{"compound": "the reactant complex of the gas-phase protolysis Mo(NH2)Cl3 + NH3 → Mo(NH2)2Cl2 + HCl", "system": "triplet", "method": "ωB97X-D3(BJ)", "Mo-Cl internuclear distance for the bond broken in going from reactants to products [Å]": 2.29, "Mayer bond order for the molybdenum–chlorine bond that undergoes cleavage in the reaction": 0.97, "H-N internuclear distance for the bond broken in going from reactants to products [Å]": 1.02, "Mayer bond order for the hydrogen–nitrogen bond that undergoes cleavage in the reaction": 0.96, "separation of the molybdenum and nitrogen atoms between which the reaction forms a bond [Å]": 2.27, "Mo-N Mayer bond order (bond formed by the reaction)": 0.41}